When Sc2Mg2Co in I4/mmm is calculated with r2SCAN+rVV10, the bulk modulus K is 61 GPa.
When AlTi<sub>3</sub>H<sub>3</sub> in No. 223 is calculated with DFT-r2SCAN, the bulk modulus K is 128 GPa.
When Ge<sub>2</sub>Se<sub>3</sub> in No. 166 is calculated with DFT-r2SCAN, the bulk modulus K is 28 GPa.
When KSbP2Se6 in P21 is calculated with r2SCAN+rVV10, the bulk modulus K is 19 GPa.
We ran r2SCAN+U on Gd4Mo4O11 in Pbam and found that its bulk modulus K is 132 GPa.
When MnTb<sub>7</sub>Br<sub>12</sub> in No. 148 is calculated with DFT-r2SCAN, the bulk modulus K is 20 GPa.
When AlCa<sub>3</sub>As<sub>3</sub> in No. 62 is calculated with r2SCAN+rVV10, the bulk modulus K is 52 GPa.
We ran DFT-r2SCAN on CdCu<sub>2</sub>Sm<sub>2</sub> in No. 127 and found that its bulk modulus K is 69 GPa.